crystal	space group	system	method	remark	result
CdH6RuSr	Cm	-	PET-OMAD-S+D3(BJ) (machine-learned potential)	-	K_0 55 GPa
BiLa3O12Sc4	P1	+1% biaxial strain in the (001) plane	HSE06	-	theoretical smallest direct gap 4.719 eV
Cr2MoFe	Fm-3m	-	MACE-MPA-0 (machine-learned potential)	not the ground state	polycrystalline P-wave velocity 6.506 km/s; aggregate shear-wave velocity V_S 3.457 km/s; elastic Debye temperature θ_D 489.1 K
SbScSeSTe	Cm	-	r2SCAN+D3(BJ)	-	mean bond length at the Se site for 3-fold coordination 2.695 Å; mean bond length at the S site for 3-fold coordination 2.618 Å